r²SCAN gives Al_Ta at the (101̄1) twin boundary of WC-type TaN (lowest-energy site, one solute atom per 0.90 nm²) a distance from the Al solute to the nearest N atom of 1.97 Å, a distance from the Al solute to the nearest Ta atom of 2.68 Å, a Bader charge of the Al solute of 2.32 e and a V_Voronoi of the Al solute of 11.3 Å³.